Compound, Case, Functional, Remark, Result
clean Si(001)-2×1 with a single C atom immediately beneath the site, "reaction SiH3CH3(g) → SiH2CH3* + H* (dissociative adsorption) at the two atoms of one dimer (bare Si and bare Si), 2.36 nm² supercell", transition-state theory on r2SCAN+rVV10, this method missed its lab check on barriers, log10(k/s⁻¹) from the adsorbed state at 800 °C 10.6; log10(k/s⁻¹) from the adsorbed state at 1000 °C 10.8
amorphous In-Ga-Zn oxide (In:Ga:Zn = 1:1:2), "In atom (bonded to 5 O and 1 H; to 5 O without the defect; 1.91 Å from the defect) at interstitial H (charge -1; as H on metal; nearest metals Zn at 1.7 Å, In at 1.9 Å, Zn at 3.2 Å, Ga at 3.3 Å and Ga at 3.3 Å)", r²SCAN, "such values missed their lab check, which had only other elements; a learned potential made the glass; usually not the lowest form at this charge", ¹¹⁵In nuclear quadrupole coupling constant (C_Q) 159 MHz; quadrupolar asymmetry 0.48
"fluorinated monoclinic ZrO2(-111), with 18.0 F per nm²", "reaction Zr* + 4 F* + 2 Sn(acac)2(g) → Zr vacancy + ZrF2(acac)2(g) + 2 SnF(acac)(g) at a top Zr atom (originally bonded to already come out onto the surface, 6.4 Å from its site, and has 6 F), in a rebuilt form of the surface, 1.33 nm² cell", rev-vdW-DF2//r2SCAN+rVV10, "r2SCAN+rVV10 missed its lab check on which materials etch; the surface has many rebuilt forms, and lower ones may exist; the surface is metastable, as it has a lower form", overall energy of reaction per atom etched 1.25 eV
*CH2N → *CH2 + *N over Ru(10-11), -, RPBE//rev-vdW-DF2, -, "forward barrier Ea,fwd, referenced to the adsorbed reactant 1.28 eV"